DFT results

formula & symmetry & system & method & frequency below which heat is carried in 100 nm grains (50%) [cm-1] & frequency below which heat is carried in 100 nm grains (90%) [cm-1] \\
\hline
Ba$_{3}$S$_{5}$Ti & I4/mcm, tetragonal & at 300 K & r2SCAN+rVV10 & 49 & 185 \\